Computed values

Crystal  Symmetry  System  Method  Remark  Total magnetic moment per atom [μB per atom]
orthorhombic IrO8Pt2Rh  #71  -  PW91  -  0.02
trigonal As3Cl3Mn2P2  #157  -  DFT-PBE  -  0.87
MnSb  -  (11-20) slab, ~8 Å thick, outermost Mn replaced by Pt  DFT-PBEsol  -  0.55
MnCoPb  P63/mmc  (11-20) surface, 4.5 Å film  DFT-PBE  -  1.58
NaGdO2  I41/amd  (001) surface, 10.6 Å film  DFT-PBE  -  1.75
NbMn  -  (010) film, about 11 Å thick ({110} on the underlying cubic axes), with Fe for the outermost Mn  DFT-PBEsol  -  0.36
tetragonal Co2Sb  #129  -  DFT (LDA)  -  0.41
(111)-oriented cubic Fe surface  #225  thickness t = 9.8 Å  DFT-PBE  doubtful  0.36